[r2SCAN with spin–orbit coupling] Ir3Ge7-type trimolybdenum heptaantimonide, crystal structure from r2SCAN: ballistic conductance per unit area across the (001) plane = 0.282 ×10¹⁵ S/m², ballistic conductance per unit area across the (110) plane = 0.294 ×10¹⁵ S/m², ballistic conductance per unit area across the (111) plane = 0.301 ×10¹⁵ S/m²